| Compound | Symmetry | System | Functional | Remark | Result |
|---|---|---|---|---|---|
| ordered Sn0.5Ge0.5 | Pmm2, #25 | - | PET-MAD-S 1.6 (machine-learned potential) | - | V/N 29.1 Å^3/atom |
| CoAgCu | P21/m | (010) surface, 5.4 Å film | MACE-MPA-0 (machine-learned potential) | - | γ_surf 1.16 J/m^2 |
| zinc-blende boron phosphide | F-43m, #216 | (110) surface plane, 12.8 Å film | PBEsol+D3 | - | ionisation energy 5.51 eV |
| Al2Ga2InSb5 | C2, #5 | - | PBEsol | - | electron band mass 0.03 m₀ |
| Al2GaInN4 | P3m1, #156 | (11-20) surface plane, 4.9 Å film | HSE06@PBE | - | ionisation energy 6.10 eV |
| FH2K9Te3 | P-3m1, #164 | tellurium-site chlorine (Cl(Te)) (site 2 of 2), 1 in 6 | PBEsol | - | net μ_spin per cell 1 Bohr magnetons; largest on-site spin moment 0.021 Bohr magnetons |
| C6Si3TaTi2 | P3m1, #156 | - | revTPSS | doubtful: the average over energy may be far from the value at the Fermi level itself, and can even change the other way | density of states within about 0.4 eV of the Fermi energy 0.181 states/eV per atom |
| CoMn3 | Pm-3m, #221 | - | SCAN | doubtful: it includes the strain energy of another functional's geometry | formation energy from the elements 0.36 eV/atom |
| As4Sb2Sr3Zn6 | C2/m, #12 | - | PET-OMAD-S (machine-learned potential) | - | V/N 23.3 Å^3/atom |
| Ga2NAs | P3m1 | - | PBE | - | density of states within about 0.2 eV of the Fermi energy 0.130 states/eV per atom |
| MnFe3 | P4/mmm | neutral H interstitial, under +1% of biaxial strain in the (001) plane, 32-atom cell | LDA | doubtful | density of states within about 0.4 eV of the Fermi energy 1.508 states/eV per atom |
| AuNiSn8 | C222, #21 | (010) surface plane, 17.1 Å film | r2SCAN | doubtful: it includes the strain energy of another functional's geometry | γ_surf 0.43 J/m^2 |